## the reaction CH3* + O* → CH2* + OH* on Ru(0001)
optB88-vdW//rev-vdW-DF2 results
remark: the same calculation in rev-vdW-DF2 missed its lab check
activation barrier from the separately adsorbed reactants: 1.56 eV

## CH2CHC(C)O + O → CHCHC(C)O + OH reaction with all species adsorbed on Mo(321)
rev-vdW-DF2 results
remark: this method missed its lab check
activation barrier from the separately adsorbed reactants: 1.18 eV